Compound; Symmetry; System; Method; Carbon-13 contact hyperfine coupling [MHz]; Dipolar ¹³C hyperfine coupling constant T (A∥ = a_iso + 2T) [MHz]; ∫(ρ↑ − ρ↓) dV over the atom's Voronoi cell [electrons]
4H-SiC; P6₃mc; nitrogen interstitial defect neighboring a nitrogen-on-carbon substitution, 4H polytype, charge +1, spin 1/2, on the quasi-cubic site of C, about Cs symmetry, nucleus: C with 1 N at 1.38 Å and 2 Si at 1.80 Å, with the most spin; DD-PBE0 on HSE06 geometries; 57.5; 62.6; 0.643
cubic diamond (C); -; substitutional chlorine atom, charge +2, spin 1/2, about C3v symmetry, nucleus: C with 4 C at 1.52 to 1.55 Å, 2.28 Å from the atom with the most spin, mean of 3 alike; PBEsol on HSE06 geometries; 25.0; 2.90; 0.026